We ran r²SCAN on r²SCAN+rVV10 geometries on a Cl atom (in Cl3Hf; bonded to Hf; one of 2 alike) of the adsorbed product of the step HfCl4 → HfCl3* + Cl* on pristine platinum (111) substrate (coverage 0.94 per nm²) (remark: the program warned about the relaxation's electronic state; the product may have lower forms) and found that its Cl Bader charge (ground state) is -0.59 e, its Bader charge on Cl in the core-hole state, including the charge of the hole is 0.06 e and its screening electrons gained by the adsorbate with the core hole (Bader count, which overstates charge transfer) is 0.52. We ran r²SCAN on r²SCAN+rVV10 geometries on a Cl atom (in Cl2Si; bonded to Si) of reacted Si2Cl6 (split into ClSi (on W), Cl2Si (on W) and 3 × Cl (on W)) on pristine tungsten (110) substrate (coverage 0.88 per nm²) (remark: other products may be lower) and found that its Cl Bader charge (ground state) is -0.74 e, its Bader charge on Cl in the core-hole state, including the charge of the hole is -0.06 e and its screening electrons gained by the adsorbate with the core hole (Bader count, which overstates charge transfer) is 0.89. We ran r²SCAN on r²SCAN+rVV10 geometries on a Cl atom (bonded to Mo; one of 2 alike) of intact adsorbed MoO2Cl2 on Si₀.₅Ge₀.₅(100) with all dimers as OH–Si–Ge–H, alternating in orientation along the row (coverage 0.82 per nm²) (remark: one random arrangement of the alloy; at best metastable, as a reacted form is lower) and found that its Cl Bader charge (ground state) is -0.49 e. When a Cl atom (bonded to 3 Ru of the surface; one of 2 alike) of reacted GaCl3 (split into ClGa (on Ru) and 2 × Cl (on Ru)) on pristine ruthenium (0001) substrate (coverage 0.99 per nm²) is calculated with r²SCAN on r²SCAN+rVV10 geometries (remark: other products may be lower), the Cl Bader charge (ground state) is -0.46 e, the Bader charge on Cl in the core-hole state, including the charge of the hole is -0.02 e and the screening electrons gained by the adsorbate with the core hole (Bader count, which overstates charge transfer) is 0.61.